Computed values

r2SCAN+rVV10 run on potassium substituting for barium at the 180-degree domain wall on (100) in tetragonal BaTiO3, biaxially clamped to SrTiO3 along a and b, defect charge state -1, located at (0, 0, 0) of the paraelectric parent cell, periodic wall area 65 Å² per defect finished: d_min(K) at the lowest-energy domain-wall site = 2.77 Å, K Bader charge at the energetically favored wall site = 0.83 e, minimum K bond length in the lower-energy domain = 2.77 Å, Bader charge on K in the energetically favoured domain = 0.83 e